Simulation summary

| crystal | symmetry | theory | mean atomic volume [Å³ per atom] |
|---|---|---|---|
| CaZrP2 | R-3m | GAM | 21.0 |
| Gd2Ni2Si5Ge | Amm2, #38 | PET-OMat-S (machine-learned potential) | 16.5 |
| Ta4Nb | P-1 | MACE-MPA-0 (machine-learned potential) | 18.3 |
| ZnInGaTe4 | I-4, #82 | PBEsol | 31.1 |
| MgScIrNi | F-43m, #216 | SOGGA | 14.9 |
| ZrPdIn5 | P4/mmm, #123 | r2SCAN | 22.2 |
| Ca2CuBi | Immm, #71 | PBEsol | 25.6 |
| MgPdCuGa | F-43m, #216 | r2SCAN | 14.4 |